DFT results

We ran r²SCAN, harmonic on titanium vanadium carbide (TiV2C2) (Immm) (element: C) and found that its 1D u_rms(C) at 298 K (r2SCAN) is 0.058 angstrom.